Calculations on Zn2AuInO4 (P-6m2) with DFT-r2SCAN yield a mass fraction released as Zn in the first step of 12.9 %.